PET-OMat-S (machine-learned potential) predicts that hcp Co (P6_3/mmc) (uniaxially strained by -1% along [1-100]) has an E_strain of 0.843 meV atom⁻¹ and an axial stress under uniaxial loading (tensile positive) of -2.506 GPa.

HSE06 gives AgCuZn4 (P4/mmm) a volume of 17.6 Å³ per atom.

r2SCAN+rVV10 gives SrPb2O2F2 (C2/m) an effective mass of electrons of 0.82 m0.

HSE06 predicts that Y2SbSe (P4/mmm) has a volume of 26.8 Å³ per atom.

PBEsol predicts that Al8P7As (R3m) has a S-wave velocity of the polycrystalline material of 4.204 km/s and a Θ_D (elastic) of 507.2 K.

HSE06 predicts that SrAgIn2 (R3m) (remark: without LO-TO splitting) has a highest phonon wavenumber at q = 0 (without LO–TO splitting) of 152 1/cm.

PBEsol gives InGa3AsSb3 (R3m) (-1.5% biaxial strain in the (0001) plane) a lowest optical phonon frequency at Γ (imaginary shown as negative) of 29.80 1/cm.

Experiment gives unstrained C (diamond, Fd-3m) a smallest direct gap of 7.3 eV (298 K). AM05 gives C (Fd-3m) (uniaxially strained by -1% along [110]) a calculated direct gap E_g,dir of 5.379 eV.

TM gives Ni2CuAl (Pmmm) a volume of 11.2 Å³ per atom.

SG4 gives FrRbSe2S2 (C2/m) a volume of 31.5 Å³ per atom.

r2SCAN predicts that Mn5S2Te3 (R3m) (remark: not the ground state) has a volume of 28.1 Å³ per atom.

PBEsol gives ZrMo2AlN4 (P3m1) a C33 of 456.3 GPa, a C44 of 32.94 GPa, a Poisson's ratio ν_H in the Hill approximation of 0.394, a longitudinal wave speed c_L in a polycrystal of 6.626 km/s, a S-wave velocity of the polycrystalline material of 2.775 km/s and a Θ_D (elastic) of 405.7 K.

r2SCAN+D3(BJ) predicts that TiPt2S2Se4 (P3m1) ((0001) plane strained biaxially by -1.5%) (remark: doubtful: the gap is so narrow that the bands may be crossed or inverted) has a calculated energy band gap of 0.03 eV.

r2SCAN gives Nb3Co (Pm-3n) a longitudinal wave speed c_L in a polycrystal of 6.087 km/s, a S-wave velocity of the polycrystalline material of 3.203 km/s and a Θ_D (elastic) of 421.9 K.

HSE06 gives Mg4ZnCu3 (P4/mmm) (remark: doubtful: it includes the strain energy of another functional's geometry) a formation energy per atom of -0.09 eV/atom.

r2SCAN gives SiSn3O8 (C2/m) (remark: without LO-TO splitting) a highest phonon wavenumber at q = 0 (without LO–TO splitting) of 807 1/cm.

optB88-vdW gives 3R-TaS2 (R3m) (-2% uniaxial strain along [0001]) a density of states within about 0.2 eV of the Fermi energy of 0.807 states/eV per atom, an average v_F of 2.540 10⁵ m/s, an E_strain of 1.537 meV atom⁻¹ and an axial stress under uniaxial loading (tensile positive) of -1.307 GPa.

SevenNet-0 (machine-learned potential) predicts that La5YO9 (P31m) has a lowest optical phonon frequency at Γ (imaginary shown as negative) of 65.13 1/cm.

r2SCAN gives Ti3Mo5 (Cmmm) an electron-phonon resistivity at 300 K of 26.4 micro-ohm cm.

PBEsol gives ScNi (R-3m) a calculated energy band gap of 0.00 eV.

HSE06 predicts that Hf3TaCN3 (Pmmm) has a volume of 11.5 Å³ per atom.

PET-OMat-S (machine-learned potential) gives Nb2WRuC4 (P3m1) a C44 of 124.7 GPa, a Poisson's ratio ν_H in the Hill approximation of 0.284, a longitudinal wave speed c_L in a polycrystal of 7.145 km/s, a S-wave velocity of the polycrystalline material of 3.926 km/s and a Θ_D (elastic) of 587.2 K.

PET-MAD-S 1.6 (machine-learned potential) predicts that Zr2Sn (I4/mcm) has a polycrystalline shear modulus in the Voigt-Reuss-Hill approximation of 60.46 GPa, a Young's modulus (Voigt–Reuss–Hill average) of 151.0 GPa, a C11 of 170.9 GPa, a C12 of 65.10 GPa, a C13 of 56.58 GPa and a C33 of 205.7 GPa.

PET-OMat-S (machine-learned potential) predicts that BaCu2Bi2 (P4/nmm) has a formation energy per atom of -0.31 eV/atom.